* Ge7Se12Cl4 (P-4): r²SCAN+rVV10 B0 15 GPa